crystal & theory & volume added by the dopant [Å³] & energy left once the dopant is taken out [eV] & volume change left once the dopant is taken out, in size [Å³] \\
\hline
S for Si in plane 2 (site 1, with 4 Si as neighbours) at a contact of amorphous Ti0.50Si0.50 on Si, sample 14 & r²SCAN & -10.4 & 0.00047 & 0.36 \\